Computed values

At the HISS level, a La substitutional on Y (La(Y)) in Mg3Y3Pt2Al (space group P31m) (1/9 substitution) shows a density of states within about 0.4 eV of the Fermi level of 0.551 states/eV per atom.
At the mBEEF level, CrPd2Au (space group P4/mmm) shows a density of states within about 0.4 eV of the Fermi level of 0.850 states/eV per atom, a spin polarisation near the Fermi level of 53.60 % and a largest spin moment on one atom of 3.657 μB.
At the r²SCAN level, a Ti substitutional on Zr (Ti(Zr)) in ZrS (space group P4/nmm) (1/16 substitution) shows a density of states within about 0.4 eV of the Fermi level of 0.587 states/eV per atom.
According to GGA-PBEsol, a neutral Hf-on-Zr antisite (site 2 of 3) in HfZr3 (space group Pmm2) (32-atom cell) has a density of states within about 0.4 eV of the Fermi level of 1.130 states/eV per atom.
At the HISS level, a neutral Cu vacancy in Au6Cu2Ga (space group C2/m) (36-atom cell) shows a density of states within about 0.4 eV of the Fermi level of 0.220 states/eV per atom.
According to GGA-PBEsol, a Cd substitutional on Cu (Cd(Cu)) (site 1 of 4) in Pt4PdCu7 (space group P-3m1) (with 14.3% cadmium) has a density of states within about 0.4 eV of the Fermi level of 0.466 states/eV per atom.
At the SOGGA level, Mn4Co8Al2SnSi (space group C2/m) shows a density of states within about 0.4 eV of the Fermi level of 0.501 states/eV per atom, a spin polarisation near the Fermi level of 66.23 % and a largest spin moment on one atom of 2.911 μB.
At the GGA-PBEsol level, neutral Ga on the Ir site (Ga(Ir)) (site 2 of 3) in Y2Ir4GaGe3 (space group P-4m2) (30-atom host supercell) shows a density of states within about 0.4 eV of the Fermi level of 0.536 states/eV per atom.